We ran PBE+D3(BJ) on rhombohedral Hf2ZrS6 [R-3, No. 148] (+2.25% (0001) biaxial strain) and found that its V/N is 22.4 A^3/atom. In the lab, unstrained MoN (phase not stated) shows a density of 9180 kg/m³. When NiAs-type molybdenum mononitride (-2.4% (10-10) biaxial strain) is calculated with PBEsol, the lattice parameter c is 5.515 angstrom, the volumetric mass density is 9.602 g cm⁻³, the avg. NN distance rNN is 2.132 angstrom, the smallest first-neighbour distance of molybdenum is 2.132 angstrom, the first-shell Mo bond distance (max.) is 2.140 angstrom and the relative change in the (10-10) interplanar spacing is 1.914 %. When tetragonal FeCo2IrAl8 [P4/mmm, No. 123] (pressurized to 4 GPa) is calculated with SCAN, the V/N is 14.6 A^3/atom. When orthorhombic TiSnS4 [Imma, No. 74] (under uniaxial strain of +0.5% in the [010] direction) is calculated with SevenNet-l3i5 (machine-learned potential), the V/N is 22.6 A^3/atom.